First-principles data

bixbyite In₂O₃, nitrogen–magnesium defect pair (N_{O}–Mg_{In}), charge +2, spin 1, on the In site with 6 O at a mean 2.19 Å, about C1 symmetry, nucleus: In with 5 O at 2.10 to 2.17 Å, 3.47 Å from the atom with the most spin | DD-PBE0 on HSE06 geometries (remark: the isotropic part lacks core polarization) | Fermi contact hyperfine parameter a of ¹¹⁵In: 4.17 MHz | axial component of the ¹¹⁵In hyperfine tensor, (A∥ − a_iso)/2: 1.98 MHz
zinc-blende InP, silicon at the phosphorus position (Si_{P}), charge 0, spin 1/2, about Cs symmetry, nucleus: In with 3 P at 2.54 to 2.56 Å and 1 Si at 2.65 Å, 2.65 Å from the atom with the most spin | r2SCAN on HSE06 geometries (remark: sensitive to the k-mesh; rough, as it's sensitive to the k-mesh; the isotropic part lacks core polarization; in a test radical the isotropic part was over 25% off the all-electron value) | Fermi contact hyperfine parameter a of ¹¹⁵In: -20.2 MHz | axial component of the ¹¹⁵In hyperfine tensor, (A∥ − a_iso)/2: 43.6 MHz